DFT results

binary-encounter-Bethe (BEB) theory on Hartree-Fock orbitals with an ωB97M-V threshold run on gaseous C6F12O, name: perfluoro(2-methyl-3-pentanone) (remark: not checked against measurements) finished: electron-impact total ionization cross section (TICS) at 100 eV = 18.8 Å², electron-impact total ionization cross section (TICS) at 200 eV = 18.1 Å², electron-impact total ionization cross section (TICS) at 500 eV = 12.3 Å², electron-impact total ionization cross section (TICS) at 1000 eV = 7.96 Å²
r²SCAN+rVV10 run on amorphous SiO2 with 4.1 OH per nm², loss peak (mostly the Si-H stretch of SiH bonded to two Cl and O) in the infrared difference spectrum (after less before, reacting groups only, field normal to the surface, 20 cm-1 line width) of the step O-SiHCl2* + H2O → O-SiHCl(OH)* + HCl (earlier: SiHCl3 binds at O-H and loses Cl as HCl), 1.5 nm² cell (remark: not checked against measurements; one small patch, and a learned potential made the glass; the product may have lower forms) finished: integrated IR intensity of a single line as high as the loss peak, per cell = 2.6 km/mol
HSE06 on r²SCAN geometries run on amorphous InGaZnO4, H atom (of a hydroxyl; nearest O at 0.971 and 2.33 Å; its O has Ga at 2.01 Å (which has 5 O), Zn at 2.01 Å (4 O), Zn at 2.10 Å (5 O)) at interstitial H (charge +1; as a hydroxyl; nearest metals Ga at 2.4 Å, Zn at 2.4 Å, Zn at 2.5 Å, Zn at 2.8 Å and Ga at 2.9 Å) (remark: such values missed their lab check, which had only other elements; a learned potential made the glass) finished: C_Q(²H) = 0.282 MHz, asymmetry ηQ of the quadrupole coupling tensor = 0.06
ωB97M-V//ωB97X-D3(BJ) run on gaseous MoCl4(NCMe)2, name: bis(acetonitrile)tetrachloromolybdenum (remark: the singlet is spin-contaminated, so the true gap is probably about twice this) finished: E(singlet) − E(triplet) = 0.33 eV